We ran HSE on an O vacancy near the interface of SiO2 on Si(111) (2.2 Å into the amorphous SiO2 from interface 2, at a site bonded to 2 Si) (remark: one site in one model; shallow levels aren't counted) and found that its stable charge across the gap of Si is 0.00 e.